rhombohedral BaCO3 in No. 160 | r2SCAN meta-GGA | formation energy -2.43 eV/atom [experiment: BaCO3 (witherite, Pnma): formation enthalpy -1213 kJ/mol]
tetragonal BiCaI in No. 129 | r²SCAN+rVV10 | formation energy -1.22 eV/atom
LiBa(CO3)F in P-6c2 | HSE06+D3 | formation energy -2.60 eV/atom
CsSb2Br5Cl2 in Fmm2 | r²SCAN+rVV10 | formation energy -1.05 eV/atom
KBa2AgO4 in I4/mmm | r²SCAN+rVV10 | formation energy -1.91 eV/atom
hexagonal Pb2CoTi6 in No. 189 | r2SCAN meta-GGA | formation energy -0.17 eV/atom
tetragonal Ni2YGe2 in No. 139 | r²SCAN+rVV10 | formation energy -0.73 eV/atom
trigonal SnPbBa in No. 156 | r2SCAN meta-GGA | formation energy -0.67 eV/atom
trigonal SbPSe3 in No. 143 | r2SCAN meta-GGA | formation energy -0.11 eV/atom
InSiS in R-3m | HSE06 hybrid DFT | formation energy -0.40 eV/atom
hexagonal Ru3Zr3SiP2 in No. 189 | DFT (PBEsol) | formation energy -1.17 eV/atom
trigonal Al3AuLi2 in No. 156 | DFT (PBEsol) | formation energy -0.26 eV/atom
rhombohedral Bi3Mg3Y in No. 160 | r2SCAN meta-GGA | formation energy -0.51 eV/atom
monoclinic Ti2LiS4 in No. 12 | r2SCAN meta-GGA | formation energy -1.60 eV/atom
trigonal Be6Sc2LiP6 in No. 162 | r2SCAN meta-GGA | formation energy -0.77 eV/atom
tetragonal Si9Sb in No. 119 | r²SCAN+rVV10 | formation energy 0.13 eV/atom
tetragonal TiK2Cs2O4 in No. 121 | r²SCAN+rVV10 | formation energy -2.22 eV/atom
tetragonal HgAuNa4 in No. 97 | DFT (PBEsol) | formation energy -0.20 eV/atom
rhombohedral AlTlO2 in No. 155 | r2SCAN meta-GGA | formation energy -2.33 eV/atom
CsMgH3 in R-3m | r²SCAN+rVV10 | formation energy -0.36 eV/atom
rhombohedral In3Pd5MgSi in No. 160 | DFT (PBEsol) | formation energy -0.56 eV/atom
rhombohedral AlRh4LiGe2 in No. 166 | r2SCAN meta-GGA | formation energy -0.73 eV/atom
LuTe3 in P21/m | r²SCAN+rVV10 | formation energy -0.86 eV/atom
monoclinic CuF2 in P21/c | r2SCAN meta-GGA | formation energy -1.83 eV/atom [experiment: formation enthalpy -542.7 kJ/mol (298 K)]